With HSE06-D3//r2SCAN+rVV10, we obtain for EtSH adsorbed on Ge(100)-(2×1), with one H on each dimer atom (0.78 intact molecules per nm²) (remark: not checked against measurements) a binding energy to the surface (negative if bound) of -0.40 eV. With scalar-relativistic r2SCAN, we obtain for an isolated system of one neutral magnesium atom and one neutral indium atom (lowest electronic state found, positive when In carries the partial positive charge) a permanent dipole moment (PDM) at R = 1.1 Å of -0.72 D, a permanent dipole moment (PDM) at R = 1.2 Å of -0.80 D, a permanent dipole moment (PDM) at R = 1.3 Å of -0.90 D, a permanent dipole moment (PDM) at R = 1.4 Å of -1.01 D, a permanent dipole moment (PDM) at R = 1.5 Å of -1.13 D and a permanent dipole moment (PDM) at R = 1.6 Å of -1.25 D. Calculations on substitutional Zn (on Ti) at the (011) twin interface in Strukturbericht C54 TiSi2 (areal solute density 0.88 atoms/nm², lattice parameters ordered a < b < c) with PBEsol + Landauer transport (remark: the same calculation in r2SCAN missed its lab check on pure metals' clean boundaries; may not be converged) yield a ΔRA relative to the clean boundary of 0.403 fΩ m², a specific resistance (resistance × area) of 1.19 fΩ m², a mean probability of electron backscattering at the interface of 42.0 % and an area-normalized Landauer conductance of 0.3544 ×10¹⁵ S/m². With r²SCAN, we obtain for an In atom (neighbours O at 2.01, 2.07, 2.14, 2.16 and 2.36 Å; nearest metal Ga at 3.29 Å; 4.99 Å from the defect) at an O vacancy (charge +1; the missing O was bonded to 1 In and 2 Ga; nearest metals Ga at 1.9 Å, In at 2.2 Å, Ga at 2.6 Å, Zn at 3.2 Å and Zn at 3.3 Å) in amorphous InGaZnO4 with a low mass density of 4.75 g cm⁻³ (remark: a learned potential made the glass; this form is never the stable one in HSE06) a s contribution to the local spin moment in the PAW sphere of 0.006 electrons, an on-site p spin magnetisation within the PAW radius of 0.003 electrons and a d-projected spin population within the atomic PAW sphere of 0.001 electrons. With ωB97M-V/SMD//B3LYP-D4, we obtain for the second transition state in the aqueous oxidation of the Si-Si bond of SiH2(OH)-SiH2PH2 (a cluster model of phosphorus-doped silicon) by H2O2 (3 further explicit waters, etchant at 1 mol/L, multistep oxidation; at this point: 2 H transfers) a Wiberg bond order between the central Si and the leaving Si of 0.88, an IAO charge on the central Si atom of 0.93 e and an IAO-derived partial atomic charge on the Si being displaced of 0.30 e. With r2SCAN+rVV10, we obtain for wurtzite Ga0.75Sc0.25N alloyed with Y at 8.33% of the cation sites (zero pressure, one Ga32Sc12Y4N48 SQS) a mean basal-plane Born effective charge of Ga (⊥ c) of 2.71 e, an average Born effective charge of Ga, ∥ c of 2.79 e, a mean basal-plane Born effective charge of Y (⊥ c) of 3.21 e, an average Born effective charge of Y, ∥ c of 3.48 e, a mean basal-plane Born effective charge of Sc (⊥ c) of 3.04 e and an average Born effective charge of Sc, ∥ c of 3.34 e. Calculations on wurtzite GaN alloyed with Sc at 50% of the cation sites ((0001) film, in-plane biaxial strain -1%, a single quasi-random Ga24Sc24N48 configuration) with r2SCAN+rVV10 yield a volumetric mass density of 4.707 g/cc, an effective polar phonon frequency perpendicular to the c axis of 543 cm^-1 and a c-axis effective polar phonon wavenumber of 446 cm^-1. With optB88-vdW//rev-vdW-DF2, we obtain for NO adsorbed on Al-terminated γ-TiAl(110) (remark: the same calculation in rev-vdW-DF2 missed its lab check) a ΔE_ads (negative for stable adsorption) of -3.94 eV and a formation energy relative to NH3(g), H2O(g) and H2(g) of 0.16 eV. Calculations on the reaction Ti(Cp)* → Ti* + (Cp)* on N/Ti-terminated TiN(100) with harmonic transition-state theory on r2SCAN+rVV10//rev-vdW-DF2 (remark: the same calculation in rev-vdW-DF2 missed its lab check on barriers; the saddle has no imaginary mode on a rigid slab) yield a log10 k_fwd (s⁻¹) at 200 °C of -8.4, a log10 k_fwd (s⁻¹) at 300 °C of -4.7, a log10 k_fwd (s⁻¹) at 400 °C of -2.2 and a 300 °C reverse rate constant per site at unit coverages, log10(k/s⁻¹) of 12.8. With RPBE-D3//r2SCAN+rVV10, we obtain for F2 on bare, buckled-dimer Si0.5Ge0.5(100) with p(2×2) periodicity (coverage 0.82 per nm², reacted: split into 2 × F (on Si), 1 F-F bond opened) (remark: the same calculation in r2SCAN+rVV10 missed its lab check; one random arrangement of the alloy) a reaction energy for chemisorption from the gas, with reaction at the surface (negative = exothermic) of -8.30 eV. With rev-vdW-DF2, we obtain for HiPr-amd adsorbed on Ni-terminated δ-Ni2Si(100) (axes b < a < c) (HiPr-amd: N,N'-diisopropylacetamidine) (remark: this method missed its lab check) a ΔE_ads (negative for stable adsorption) of -2.01 eV and a formation energy relative to CH4(g), NH3(g) and H2(g) of 4.68 eV. With transition-state theory on optB88-vdW//r2SCAN+rVV10, we obtain for the reaction O-[C3H9Si]* + SiH2(NEt2)2 → O-SiH2(NEt2)* + [C3H9Si]NEt2 (SiH2(NEt2)2 = bis(diethylamino)silane) at a full inhibitor layer of (dimethylamino)trimethylsilane (bound by SiMe3(NMe2) + H* → SiC3H9* + C2H7N; 2.8 per nm²) on amorphous SiO2 surface bearing 4.1 OH groups per nm² (surface cell area 1.45 nm², p = 10 Pa) (remark: not checked against measurements; a higher saddle may lie on the way; an unconfirmed saddle; one patch of a glass that a learned potential made; the by-product is still bonded; the slab has a lower form; with estimated vibrations) a lg(r_net / s⁻¹) per site, competing pathways excluded, T = 250 °C of -16.5. Calculations on the (01-19) surface of Ru [P63/mmc] (unreconstructed, vicinal to (0001)) with LDA on rescaled PBEsol geometries (remark: not checked against measurements) yield an E_vac − EF of 5.1 eV. In the lab, Ru (hcp, P63/mmc) shows a work function of 4.71 eV (298 K). Calculations on CsCl-type RuSi(110) with a flat, clean surface (primitive surface cell) with PBEsol + Boltzmann transport (remark: the same calculation in r2SCAN missed its lab check on pure metals) yield a diffuse scattering fraction 1 - p (0 for specular scattering) of 0.251, a dρ/d(1/t) per surface in the thick-film limit, averaged over transport directions of 7.79 μΩ cm nm, a one surface's contribution to (ρ − ρ0)d in a thick film with current along [001] of 2.99 μΩ cm nm, a one surface's contribution to (ρ − ρ0)d in a thick film with current along [1-10] of 12.53 μΩ cm nm, a 1 - p, unrelaxed (0 for a specular surface) of 0.337 and a (ρ_film − ρ0)·t/2 for a thick film with two identical, totally diffuse surfaces of 31.03 μΩ cm nm. Calculations on gaseous WCl3(NH2)⁻ (quartet, anion of: amidotrichlorotungsten) with ωB97X-D3(BJ) yield a ZPE of 0.786 eV, a min. harmonic vib. freq. of 66 cm^-1 and a highest vibrational frequency in the harmonic approximation of 3650 cm^-1. With r2SCAN+rVV10, we obtain for a freestanding (001)-oriented Hf0.5Zr0.5O2 thin film 6 cation layers thick, cut from the ferroelectric orthorhombic Pca2_1 phase (polar axis c, Hf and Zr in alternate planes, at +3% biaxial strain, with 1 × (OH⁻ added on the positive face and H⁺ added on the negative face) per 28 Å² cell) (remark: not checked against measurements) a mean cation Bader charge QB in cation layer 1 from the positively polarised surface of 2.63 e, a mean cation Bader charge QB in cation layer 2 from the positively polarised surface of 2.67 e, a mean cation Bader charge QB in cation layer 3 from the positively polarised surface of 2.68 e, a mean cation Bader charge QB in cation layer 4 from the positively polarised surface of 2.68 e, a mean cation Bader charge QB in cation layer 5 from the positively polarised surface of 2.66 e and a mean cation Bader charge QB in cation layer 6 from the positively polarised surface of 2.62 e.